{"formula": "hydroxyl-covered (-111) face of monoclinic-phase HfO2 with 2.3 singly coordinated and 2.3 bridging OH species per nm²", "case": "reaction O-H* + Ru(EtCp)2 → O-Ru(EtCp)* + EtCpH (Ru(EtCp)2 = bis(ethylcyclopentadienyl)ruthenium), A = 1.31 nm² per cell", "xc": "ωB97M-V//r2SCAN+rVV10", "remark": "not checked against measurements", "final-state energy with products adsorbed, relative to reactants at infinite separation [eV]": 0.59, "overall energy change of reaction from isolated reactants to isolated products [eV]": 2.15, "energy of the separated products relative to the separated reactants, with surface annealing [eV]": 1.81, "energy of desorption of the volatile product [eV]": 1.56}
{"formula": "amorphous MoO3 with 4.1 OH/nm² (model of the native oxide on Mo)", "case": "reaction Ru(EtCp)2 → C14H17Ru* + H* (by C-H scission; Ru(EtCp)2 = bis(ethylcyclopentadienyl)ruthenium) at a full inhibitor layer of aniline (bound by aniline + OH* → C6H6N* + H2O; 2.7 per nm²), A = 1.46 nm² per cell", "xc": "optB88-vdW//r2SCAN+rVV10", "remark": "not checked against measurements; one patch of a glass that a learned potential made", "final-state energy with products adsorbed, relative to reactants at infinite separation [eV]": -0.71}
{"formula": "bare (110) face of tungsten", "case": "reaction Hf(NMe2)4 → C8H23HfN4* + H* (by C-H scission; Hf(NMe2)4 = tetrakis(dimethylamido)hafnium) at a full inhibitor layer of phenol (bound by phenol → C6H5O* + ½ H2; 2.7 per nm²), A = 1.48 nm² per cell", "xc": "rev-vdW-DF2//r2SCAN+rVV10", "remark": "not checked against measurements; a product has no bond to the surface, and might desorb", "final-state energy with products adsorbed, relative to reactants at infinite separation [eV]": -0.14}
{"formula": "bare (0001) face of ruthenium", "case": "reaction Ru(tmm)(CO)3 → C7H5O3Ru* + H* (by C-H scission; Ru(tmm)(CO)3 = tricarbonyl(trimethylenemethane)ruthenium) at a full inhibitor layer of (dimethylamino)dimethyl(octyl)silane (bound by SiMe2(nOct)(NMe2) → SiC12H28N* + ½ H2; 1.9 per nm²), A = 1.57 nm² per cell", "xc": "r2SCAN+rVV10", "remark": "not checked against measurements; no path to this product was searched", "final-state energy with products adsorbed, relative to reactants at infinite separation [eV]": -1.09}
{"formula": "bare Co(0001)", "case": "reaction C4H10O3P* + H2O → BuPO3H2 + OH* at a full inhibitor layer of butylphosphonic acid (bound by BuPO3H2 → PC4H10O3* + ½ H2; 5.4 per nm²), 1.47 nm² cell", "xc": "r2SCAN+rVV10", "remark": "this method missed its lab check on layers' densities and losses; a structure isn't fully relaxed", "final-state energy with products adsorbed, relative to reactants at infinite separation [eV]": 0.04, "overall energy change of reaction from isolated reactants to isolated products [eV]": 1.37, "energy of desorption of the volatile product [eV]": 1.33}
{"formula": "bare Cu(111)", "case": "reaction [C4H9S]* + AlEt3 → Et* + [C4H9S]AlEt2 (AlEt3 = triethylaluminium) at a full inhibitor layer of butanethiol (bound by BuSH → C4H9S* + ½ H2; 6.1 per nm²), 1.48 nm² cell", "xc": "optB88-vdW//r2SCAN+rVV10", "remark": "not checked against measurements; a surface atom is drawn up, over an unknown barrier", "final-state energy with products adsorbed, relative to reactants at infinite separation [eV]": 0.77, "overall energy change of reaction from isolated reactants to isolated products [eV]": 1.71}
{"formula": "bare TiN(100) slab", "case": "reaction Mo(CO)6 → Mo(CO)5* + CO* at a full inhibitor layer of butanoic acid (bound by nPrCOOH → C4H7O2* + ½ H2; 5.6 per nm²), less one molecule per cell,, A = 1.78 nm² per cell", "xc": "r2SCAN+rVV10", "remark": "not checked against measurements; a product has no bond to the surface, and might desorb", "final-state energy with products adsorbed, relative to reactants at infinite separation [eV]": 0.51}
{"formula": "a-SiO2 slab with 4.1 surface OH per nm²", "case": "reaction [C7H5O2]* + MoO2Cl2 → Cl* + [C7H5O2]MoO2Cl at a full inhibitor layer of benzoic acid (bound by PhCOOH + OH* → C7H5O2* + H2O; 3.4 per nm²), less one molecule per cell,, A = 1.45 nm² per cell", "xc": "r2SCAN+rVV10", "remark": "not checked against measurements; one patch of a glass that a learned potential made; the slab has a lower form", "overall energy change of reaction from isolated reactants to isolated products [eV]": 0.70}
{"formula": "bare (110) face of molybdenum", "case": "reaction CoCp(CO)2 → Co(C5H5)(CO)* + CO* (CoCp(CO)2 = dicarbonyl(cyclopentadienyl)cobalt), A = 1.12 nm² per cell", "xc": "rev-vdW-DF2//r2SCAN+rVV10", "remark": "not checked against measurements", "adsorbed-product state energy with respect to the isolated reactants (with annealing of the surface) [eV]": -4.47}
{"formula": "a-Al2O3 slab with 7.2 surface OH per nm²", "case": "reaction [C2H3O2]* + MoO2(acac)2 → acac* + [C2H3O2]MoO2(acac)* (MoO2(acac)2 = bis(acetylacetonato)dioxomolybdenum) at a full inhibitor layer of acetic acid (bound by AcOH + OH* → C2H3O2* + H2O; 5.4 per nm²), A = 1.11 nm² per cell", "xc": "ωB97M-V//r2SCAN+rVV10", "remark": "not checked against measurements; one patch of a glass that a learned potential made; the reference layer relaxed to a lower form; the slab has a lower form", "final-state energy with products adsorbed, relative to reactants at infinite separation [eV]": 0.20}
{"formula": "GaN(0001), with OH on three in four of the top Ga atoms and H2O on the rest", "case": "reaction MoF6 → MoF5* + F*, 1.05 nm² cell", "xc": "ωB97M-V//r2SCAN+rVV10", "remark": "not checked against measurements; other bonds change too; the polar slab has an unscreened field; the slab has a lower form", "adsorbed-product state energy with respect to the isolated reactants (with annealing of the surface) [eV]": -1.87}
{"formula": "amorphous WO3 with 4.1 OH per nm² (a model of tungsten's native oxide), carrying the product of O-H* + Ru(C6H6)(chd) → O-Ru(C6H6)(chd·H)*", "case": "reaction Ru(C6H6)(chd·H)* + H2 → RuH(C6H6)* + chd·H2, A = 1.46 nm² per cell", "xc": "ωB97M-V//r2SCAN+rVV10", "remark": "not checked against measurements; one patch of a glass that a learned potential made", "overall energy change of reaction from isolated reactants to isolated products [eV]": 0.00}